First-principles data

EuO(OH) (P21/m) by DFT (r2SCAN) => magnetic polarization J 1.48 T
MoAgKCl6 (P-31c) by r2SCAN+U+rVV10 => magnetic polarization J 0.093 T